Simulation summary

crystal, space group, case, theory, remark, result
alpha-PbO2-type SnO2, Pbcn, "Ag substituting for Sn, 1 in 8", DFT-PBEsol, doubtful: the cell isn't fully relaxed, net spin magnetisation per cell 1 μ_B; largest local spin magnetic moment μ_spin 0.323 μ_B
2H-tin(IV) sulfide, -, "substitutional Re impurity at the Sn site, 1 of 9 replaced", vdW-DF2, doubtful: it relaxed to a cell whose proportions differ from the given one's by over 8%, net spin magnetisation per cell 0.289 μ_B; largest local spin magnetic moment μ_spin 0.133 μ_B
orthorhombic In2ScN3, No. 71, "neutral In vacancy, simulation box of 30 atoms", DFT-r2SCAN, -, net spin magnetisation per cell 3 μ_B; largest local spin magnetic moment μ_spin 0.401 μ_B
CdI2-type silicon disulfide, -, "substitutional Mn impurity at the Si site, 1 of 9 replaced", PBEsol+SOC, -, net spin magnetisation per cell 3 μ_B; largest local spin magnetic moment μ_spin 2.830 μ_B; maximum on-site orbital magnetic moment (absolute value) 0.006 μ_B
tetragonal Cu2NiPt, No. 139, "neutral Ni-on-Cu antisite defect, simulation box of 32 atoms", DFT-r2SCAN, doubtful, net spin magnetisation per cell 2.108 μ_B
ilmenite-type sodium manganese trichloride, -, "neutral Na vacancy, simulation box of 30 atoms", r2SCAN+rVV10, -, net spin magnetisation per cell 29 μ_B; largest local spin magnetic moment μ_spin 4.562 μ_B
tetragonal ordered Mg0.4Cd0.2Zn0.4Te, No. 119, "substitutional Bi impurity at the Mg site, 1 of 6 replaced", PBEsol+D3, -, net spin magnetisation per cell 1 μ_B; largest local spin magnetic moment μ_spin 0.512 μ_B
orthorhombic MnCrSb2O8, No. 65, "neutral He in an interstitial position, simulation box of 24 atoms", DFT-r2SCAN, not the ground state, net spin magnetisation per cell 14 μ_B; largest local spin magnetic moment μ_spin 3.474 μ_B
cubic TlNaCs2F6, No. 225, "neutral Na vacancy, simulation box of 40 atoms", DFT-PBEsol, -, net spin magnetisation per cell 1 μ_B; largest local spin magnetic moment μ_spin 0.092 μ_B
wurtzite-derived magnesium germanium nitride, -, "substitutional W impurity at the Mg site, 1 of 8 replaced", r2SCAN+D3(BJ), -, net spin magnetisation per cell 2 μ_B
rhombohedral FeLa2LiO6, No. 148, "substitutional Ti impurity at the Li site, 1 of 4 replaced", DFT-r2SCAN, not the ground state, net spin magnetisation per cell 15 μ_B; largest local spin magnetic moment μ_spin 3.214 μ_B
W2V2S7Se, P1, "Sb substituting for V (site 1 of 2), 1 in 4", HISS, -, net spin magnetisation per cell 3.922 μ_B; largest local spin magnetic moment μ_spin 1.467 μ_B
trigonal K2CsBr3, No. 164, "neutral Cs vacancy, simulation box of 24 atoms", AM05, -, net spin magnetisation per cell 0.977 μ_B; largest local spin magnetic moment μ_spin 0.112 μ_B
monoclinic Ag2MgSiSSe3, No. 8, "substitutional Br impurity at the Se site (site 1 of 2), 1 of 12 replaced", TASK, -, net spin magnetisation per cell 0.992 μ_B; largest local spin magnetic moment μ_spin 0.316 μ_B
tetragonal ordered Mg0.25Cd0.25Zn0.5O, No. 82, "substitutional P impurity at the O site, 1 of 16 replaced", DFT-r2SCAN, doubtful, net spin magnetisation per cell 0.333 μ_B; largest local spin magnetic moment μ_spin 0.121 μ_B
trigonal BaSbAsO6, No. 149, "neutral H in an interstitial position, simulation box of 27 atoms", DFT-PBEsol, -, net spin magnetisation per cell 1 μ_B; largest local spin magnetic moment μ_spin 0.174 μ_B